DFT results

When LaAuZnGa2 [I-4m2] (on the lattice of LaCuZnGa2) is calculated with DFT-HSE06, the minimum optical phonon frequency ω<sub>min</sub> at the Γ point (imaginary modes negative) is 47.73 1/cm.
When Ba2SrNa [P4mm] is calculated with DFT-PBEsol, the ħω_p,c is 1.659 eV, the ρ × λ (directional average) is 30.54 10⁻¹⁶ Ω m², the ab-plane ρ × λ is 25.68 10⁻¹⁶ Ω m², the ρλ product along [001] is 49.12 10⁻¹⁶ Ω m², the Voigt-Reuss-Hill Poisson ratio ν<sub>VRH</sub> is 0.289 and the isotropic aggregate V<sub>P</sub> is 2.258 km s⁻¹.
When AlCuIr<sub>2</sub> [#99] is calculated with DFT (LDA), the density of states within about 0.2 eV of the Fermi energy is 0.729 states/eV per atom and the Fermi-surface average of v<sub>F</sub> is 3.686 10⁵ m/s.
We ran r2SCAN+rVV10 on CuIr<sub>2</sub>Zn<sub>5</sub> [#139] (remark: doubtful: the average over energy may be far from the value at the Fermi level itself, and can even change the other way) and found that its density of states within about 0.2 eV of the Fermi energy is 0.352 states/eV per atom.